* Cd4As2Br3 [Pa-3], after r2SCAN+rVV10 structural relaxation: mBJ calculated direct band gap 2.04 eV
* Gd4GaSbS9 [Aea2]: r²SCAN+D4 spin moment per Gd atom 6.97 μB